DFT results

1. orthorhombic (Pca2_1) HfO2(111) ferroelectric capacitor with Ru(0001) electrodes at zero bias, 6 cation planes thick, hcp Ru strained to fit the film, abrupt single-domain model, polarization counted from cubic fluorite, with 1/2 N added for each outermost cation at its top interface, polarized away from the top interface: PBEsol on r²SCAN+rVV10 geometries (remark: not checked against measurements; includes any change in the interface's reconstruction) ΔE(stoichiometric → N-rich interface), with N taken from N2 at 0 K, uncorrected -0.53 eV per N added